Calculated properties

quartz (SiO₂) in P3₂21, No. 154, carbon–magnesium defect pair (C_{O}–Mg_{Si}), charge -1, spin 1/2, about C1 symmetry, nucleus: O with 2 Si at 1.61 to 1.63 Å, 2.88 Å from the atom with the most spin by r2SCAN on HSE06 geometries → ¹⁷O C_Q -4.04 MHz, Voronoi spin population of the atom 0.012 electrons
HfO₂ in Pca2₁, No. 29, oxygen self-interstitial, charge -1, spin 1/2, about C1 symmetry, nucleus: O with 1 O at 2.00 Å and 3 Hf at 2.06 to 2.32 Å, part of the defect, 2.0 Å from the atom with the most spin by r2SCAN on HSE06 geometries (remark: this charge is never the stable one; the electron may be partly the host's own) → ¹⁷O C_Q -6.11 MHz, Voronoi spin population of the atom 0.367 electrons